Ga5PAs2Sb2 (Imm2) by SOGGA -> calculated bandgap energy 0.25 eV
BaCuAlSi$_{2}$ (No. 119) by r²SCAN (remark: without LO-TO splitting) -> highest phonon wavenumber at q = 0 (without LO–TO splitting) 342 cm-1
rutile MoO2 (P42/mnm) by MS-PBEl -> density of states N(E) averaged over approximately E$_{F}$ ± 0.2 eV 0.197 states/eV per atom, spin polarization near the Fermi level 99.99 %, maximum local spin moment 1.864 Bohr magnetons
CsH$_{2}$I (No. 59) by PET-OMAD-S (machine-learned potential) (remark: without LO-TO splitting) -> highest phonon wavenumber at q = 0 (without LO–TO splitting) 4075 cm-1
ordered TaMo$_{0.5}$W$_{1.5}$ (No. 65) by MACE-MPA-0 (machine-learned potential) -> ΔE$_{f}$ -0.06 eV atom⁻¹
CaAuInGa (No. 12) by PET-OMat-S (machine-learned potential) -> minimum optical phonon frequency ω$_{min}$ at the Γ point (imaginary modes negative) 57.06 cm-1
ordered Ba$_{0.25}$Sr$_{0.75}$CuSb (No. 12) by BLYP -> ΔE$_{f}$ -0.78 eV atom⁻¹
Mg$_{6}$AgSn (No. 123) by PBEsol (remark: doubtful) -> density of states N(E) averaged over approximately E$_{F}$ ± 0.2 eV 0.351 states/eV per atom
Ti$_{2}$WSi$_{6}$ (No. 21) by SevenNet-0 (machine-learned potential) -> minimum optical phonon frequency ω$_{min}$ at the Γ point (imaginary modes negative) 102.9 cm-1
TiTaMoAl (No. 35) by r²SCAN -> V/N 16.4 Å^3/atom
SrMn2Sb2 (P-3m1) by SevenNet-l3i5 (machine-learned potential) (remark: not the ground state) -> minimum optical phonon frequency ω$_{min}$ at the Γ point (imaginary modes negative) 49.99 cm-1
SnSi2 (I41/amd), +1.6% biaxial strain in the (110) plane by AM05 -> E$_{strain}$ 4.531 meV/atom, average of the two in-plane principal stresses (tension taken as positive) 1.847 GPa
RbNaS (No. 129) by PBEsol -> ε$_{∞}$ (isotropic average) 3.677, static refractive index n(0) averaged over directions 1.918, double refraction (n$_{e}$ − n$_{o}$) 0.008
WPt$_{2}$Ni$_{2}$ (No. 12) by SevenNet-0 (machine-learned potential) (remark: doubtful: it relaxed to a cell whose proportions differ from the given one's by over 8%) -> minimum optical phonon frequency ω$_{min}$ at the Γ point (imaginary modes negative) 98.29 cm-1
ZrTiZn (No. 107), at the lattice parameters of ZrTiAg by PBEsol -> calculated bandgap energy 0.00 eV
ScAuF$_{6}$ (No. 148) by PBEsol+U -> density of states N(E) averaged over approximately E$_{F}$ ± 0.2 eV 1.008 states/eV per atom